DFT results

amorphous MoO3 with 4.1 OH per nm² (a model of molybdenum's native oxide), reaction C4H9S* + H2O → BuSH + OH* at a full inhibitor layer of butanethiol (bound by BuSH + OH* → C4H9S* + H2O; 4.1 per nm²), 1.46 nm² cell, gas at 10 Pa by transition-state theory on HSE06-D3(BJ)//r2SCAN+rVV10 (remark: r2SCAN+rVV10 missed its lab check on layers' densities and losses; an upper limit; from a constrained structure, not a true saddle; one patch of a glass that a learned potential made; the loss may only thin the layer; with estimated vibrations) -> log10 of the site-normalised net rate (s⁻¹) at 150 °C, parallel reactions not considered -14.4, log10 of the site-normalised net rate (s⁻¹) at 250 °C, parallel reactions not considered -11.0, log10 of the site-normalised net rate (s⁻¹) at 350 °C, parallel reactions not considered -8.7, log10 of the site-normalised net rate (s⁻¹) at 450 °C, parallel reactions not considered -7.0
clean (100) surface of TiN, reaction Mo(CO)6 → Mo(CO)5* + CO* at a full inhibitor layer of benzenethiol (bound by PhSH → C6H5S* + ½ H2; 2.8 per nm²), 1.78 nm² cell by r2SCAN+rVV10 (remark: not checked against measurements; from a constrained structure, not a true saddle; the inhibitors move aside, over an unknown barrier) -> transition-state energy relative to the separated reactants 0.87 eV, TS energy on the inhibited surface relative to that on the uninhibited surface, each at its best site 1.95 eV
non-crystalline HfO2 with 6.7 surface OH groups per square nanometer, Hf(NO3)4 adsorbed on a full inhibitor layer of acetic acid (bound by AcOH + OH* → C2H3O2* + H2O; 6.7 per nm²), 1.19 nm² cell by ωB97M-V//r2SCAN+rVV10 (remark: not checked against measurements; one patch of a glass that a learned potential made) -> non-dissociative adsorption energy (negative if bound) -1.83 eV
bare Cu(111), reaction Ru(EtCp)(dmpd) → C14H19Ru* + H* (by C-H scission; Ru(EtCp)(dmpd) = (2,4-dimethylpentadienyl)(ethylcyclopentadienyl)ruthenium) at a full inhibitor layer of butanethiol (bound by BuSH → C4H9S* + ½ H2; 6.1 per nm²), less one molecule per cell,, 1.48 nm² cell, gas at 10 Pa by transition-state theory on r2SCAN+rVV10 (remark: not checked against measurements; a product has no bond to the surface, and might desorb; an unconfirmed saddle; with estimated vibrations) -> log10(k_−1/s⁻¹) for the reverse step at 250 °C -6.1